r2SCAN gives tetragonal V3Ga2 in P4/mbm a formation energy of -0.18 eV/atom.

SevenNet-0 (machine-learned potential) predicts that a neutral Y-on-La antisite (next to 8 La and 4 Y) in MgLa2Y in P4mm (32-atom cell, from the pure elements) has a formation energy of 0.03 eV.

PBEsol gives Li substituting for Cu (8-fold site) in Ca2MgCu3Sn4 in C222 (1 in 9) a density of states within about 0.4 eV of the Fermi level of 0.382 states/eV per atom.

r2SCAN predicts that tetragonal Sc2Pd2Sn in P4/mbm has a bulk modulus of 112 GPa.